CoSi2 [Fm-3m], Ga migration by the vacancy mechanism, on Si's site, paired with a vacancy of Si, rich limits set by the pure elements or spontaneous vacancies, ignoring other compounds; r2SCAN (remark: this method missed its lab check; a structure wasn't relaxed in its final electronic state; a saddle isn't fully relaxed; an upper bound; diffusion in real samples may be far faster); Q with thermal equilibrium vacancies (Co-rich limit): 3.25 eV; Q with thermal equilibrium vacancies (Si-rich limit): 3.86 eV
Hf [#194], La diffusion by exchange with a vacancy, occupying the Hf lattice site, associated with a missing Hf atom; r2SCAN (remark: this method missed its lab check on differences between solutes); activation energy for diffusion including vacancy formation, thermal equilibrium vacancies: 3.19 eV; activation energy for diffusion with a frozen-in vacancy concentration: 0.67 eV
CMo2 [#60], Cd diffusion by exchange with a vacancy, Mo-site substitution plus Mo vacancy, a < c < b cell convention, element-rich limits at the elemental phases or spontaneous vacancy onset, ignoring other compounds; PBEsol on r²SCAN geometries (remark: the same calculation in r2SCAN missed its lab check; diffusion in real samples may be far faster); Q with thermal equilibrium vacancies (Mo-rich limit): 5.51 eV; Q with thermal equilibrium vacancies (C-rich limit): 5.21 eV
Al [Fm-3m], Y migration by the vacancy mechanism, on Al's site, paired with a vacancy of Al; RPBE on r²SCAN geometries (remark: the same calculation in r2SCAN missed its lab check on differences between solutes); activation energy for diffusion including vacancy formation, thermal equilibrium vacancies: 0.88 eV; activation energy for diffusion with a frozen-in vacancy concentration: 0.33 eV
Al3Ni2 [#164], Cd diffusion by exchange with a vacancy, substitutional on the Al site, paired with an Al vacancy, chemical potentials limited by the elemental phases or spontaneous vacancy formation, competing compounds neglected; r2SCAN (remark: this method missed its lab check; an upper bound; diffusion in real samples may be far faster); Q with thermal equilibrium vacancies (Ni-rich limit): 2.91 eV; Q with thermal equilibrium vacancies (Al-rich limit): 3.97 eV
AlRh [#221], Ag diffusion by exchange with a vacancy, substitutional on the Al site, paired with an Al vacancy, chemical potentials limited by the elemental phases or spontaneous vacancy formation, competing compounds neglected; PBEsol on r²SCAN geometries (remark: the same calculation in r2SCAN missed its lab check; diffusion in real samples may be far faster); Q with thermal equilibrium vacancies (Rh-rich limit): 2.77 eV; Q with thermal equilibrium vacancies (Al-rich limit): 4.71 eV
CW [#187], Re diffusion by exchange with a vacancy, substitutional on the W site, paired with a W vacancy, chemical potentials limited by the elemental phases or spontaneous vacancy formation, competing compounds neglected; optB86b-vdW on r²SCAN geometries (remark: the same calculation in r2SCAN missed its lab check; diffusion in real samples may be far faster); Q with thermal equilibrium vacancies (W-rich limit): 10.52 eV; Q with thermal equilibrium vacancies (C-rich limit): 10.03 eV
C2SiTi3 [#194], Nb diffusion by exchange with a vacancy, occupying the Si lattice site, associated with a missing Si atom; optB86b-vdW on r²SCAN geometries (remark: the same calculation in r2SCAN missed its lab check; diffusion in real samples may be far faster); activation energy of diffusion with equilibrium vacancies, referenced to bulk Si: 3.34 eV
MoN [#62], Zr diffusion by exchange with a vacancy, on the Mo site, paired with a V_Mo, axes b < c < a, rich limits from the pure elements or spontaneous vacancy formation, competing phases ignored; RPBE on r²SCAN geometries (remark: the same calculation in r2SCAN missed its lab check; the perfect host can distort, which makes this less sure; a structure wasn't relaxed in its final electronic state; diffusion in real samples may be far faster); Q with thermal equilibrium vacancies (Mo-rich limit): 3.10 eV; Q with thermal equilibrium vacancies (N-rich limit): 2.66 eV
CTa2 [#164], Nb diffusion by exchange with a vacancy, substitutional on the Ta site, paired with a Ta vacancy, chemical potentials limited by the elemental phases or spontaneous vacancy formation, competing compounds neglected; r2SCAN (remark: this method missed its lab check; diffusion in real samples may be far faster); Q with thermal equilibrium vacancies (Ta-rich limit): 8.58 eV; Q with thermal equilibrium vacancies (C-rich limit): 7.48 eV
AlRu [#221], vanadium diffusion by exchange with a vacancy, substitutional on the Al site, paired with an Al vacancy, chemical potentials limited by the elemental phases or spontaneous vacancy formation, competing compounds neglected; r2SCAN (remark: this method missed its lab check; a lower, disordered structure isn't counted; a lower path may be missing; the vacancy wasn't relaxed in its final electronic state; diffusion in real samples may be far faster); Q with thermal equilibrium vacancies (Ru-rich limit): 6.07 eV; Q with thermal equilibrium vacancies (Al-rich limit): 7.49 eV
AlCTi2 [#194], Sn diffusion by exchange with a vacancy, occupying the Al lattice site, associated with a missing Al atom; r2SCAN (remark: this method missed its lab check; diffusion in real samples may be far faster); activation energy of diffusion with equilibrium vacancies, referenced to bulk Al: 3.77 eV
Ta [#229], Li diffusion by exchange with a vacancy, occupying the Ta lattice site, associated with a missing Ta atom; r2SCAN (remark: this method missed its lab check on differences between solutes); activation energy for diffusion including vacancy formation, thermal equilibrium vacancies: 3.79 eV; activation energy for diffusion with a frozen-in vacancy concentration: 0.63 eV
NbSi2 [P6222], Be migration by the vacancy mechanism, on Si's site, paired with a vacancy of Si, rich limits set by the pure elements or spontaneous vacancies, ignoring other compounds; RPBE on r²SCAN geometries (remark: the same calculation in r2SCAN missed its lab check; diffusion in real samples may be far faster); Q with thermal equilibrium vacancies (Nb-rich limit): 2.41 eV; Q with thermal equilibrium vacancies (Si-rich limit): 3.20 eV
NZr [#225], Ir diffusion by exchange with a vacancy, substitutional on the Zr site, paired with a Zr vacancy, chemical potentials limited by the elemental phases or spontaneous vacancy formation, competing compounds neglected; optB86b-vdW on r²SCAN geometries (remark: the same calculation in r2SCAN missed its lab check; diffusion in real samples may be far faster); Q with thermal equilibrium vacancies (Zr-rich limit): 5.32 eV; Q with thermal equilibrium vacancies (N-rich limit): 2.50 eV
RuTi [Pm-3m], Ga migration by the vacancy mechanism, on Ru's site, paired with a vacancy of Ru, rich limits set by the pure elements or spontaneous vacancies, ignoring other compounds; optB86b-vdW on r²SCAN geometries (remark: the same calculation in r2SCAN missed its lab check; an upper bound; diffusion in real samples may be far faster); Q with thermal equilibrium vacancies (Ru-rich limit): 6.61 eV; Q with thermal equilibrium vacancies (Ti-rich limit): 5.08 eV
TiC [Fm-3m], Sc migration by the vacancy mechanism, on Ti's site, paired with a vacancy of Ti, rich limits set by the pure elements or spontaneous vacancies, ignoring other compounds; RPBE on r²SCAN geometries (remark: the same calculation in r2SCAN missed its lab check; an upper bound; a lower path may be missing; diffusion in real samples may be far faster); Q with thermal equilibrium vacancies (Ti-rich limit): 9.65 eV; Q with thermal equilibrium vacancies (C-rich limit): 9.15 eV
CZr [#225], Ni diffusion by exchange with a vacancy, substitutional on the Zr site, paired with a Zr vacancy, chemical potentials limited by the elemental phases or spontaneous vacancy formation, competing compounds neglected; r2SCAN (remark: this method missed its lab check; a lower path may be missing; diffusion in real samples may be far faster); Q with thermal equilibrium vacancies (Zr-rich limit): 9.23 eV; Q with thermal equilibrium vacancies (C-rich limit): 8.08 eV
Ni2Si [#62], Hf diffusion by exchange with a vacancy, substitutional on the Ni site, paired with a Ni vacancy, b < a < c setting, chemical potentials limited by the elemental phases or spontaneous vacancy formation, competing compounds neglected; r2SCAN (remark: this method missed its lab check; diffusion in real samples may be far faster); Q with thermal equilibrium vacancies (Ni-rich limit): 2.69 eV; Q with thermal equilibrium vacancies (Si-rich limit): 1.90 eV
W [#229], Be diffusion by exchange with a vacancy, occupying the W lattice site, associated with a missing W atom; PBEsol on r²SCAN geometries (remark: the same calculation in r2SCAN missed its lab check on differences between solutes); activation energy for diffusion including vacancy formation, thermal equilibrium vacancies: 5.14 eV; activation energy for diffusion with a frozen-in vacancy concentration: 1.73 eV
IrSi [#62], Y diffusion by exchange with a vacancy, substitutional on the Ir site, paired with an Ir vacancy, b < a < c setting, chemical potentials limited by the elemental phases or spontaneous vacancy formation, competing compounds neglected; r2SCAN (remark: this method missed its lab check; the whole cell distorts, so it may depend on the cell's size; an upper bound; diffusion in real samples may be far faster); Q with thermal equilibrium vacancies (Ir-rich limit): 3.49 eV; Q with thermal equilibrium vacancies (Si-rich limit): 2.03 eV
NV [#187], Pt diffusion by exchange with a vacancy, substitutional on the N site, paired with a N vacancy, chemical potentials limited by the elemental phases or spontaneous vacancy formation, competing compounds neglected; optB86b-vdW on r²SCAN geometries (remark: the same calculation in r2SCAN missed its lab check; may not be converged with the cell's size; an upper bound; diffusion in real samples may be far faster); Q with thermal equilibrium vacancies (V-rich limit): 3.54 eV; Q with thermal equilibrium vacancies (N-rich limit): 6.27 eV
NiSi2 [#225], Sn diffusion by exchange with a vacancy, substitutional on the Si site, paired with a Si vacancy, chemical potentials limited by the elemental phases or spontaneous vacancy formation, competing compounds neglected; PBEsol on r²SCAN geometries (remark: the same calculation in r2SCAN missed its lab check; an upper bound; diffusion in real samples may be far faster); Q with thermal equilibrium vacancies (Ni-rich limit): 0.91 eV; Q with thermal equilibrium vacancies (Si-rich limit): 1.58 eV
Cu [Fm-3m], Y migration by the vacancy mechanism, on Cu's site, paired with a vacancy of Cu; PBEsol on r²SCAN geometries (remark: the same calculation in r2SCAN missed its lab check on differences between solutes); activation energy for diffusion including vacancy formation, thermal equilibrium vacancies: 1.40 eV; activation energy for diffusion with a frozen-in vacancy concentration: 0.15 eV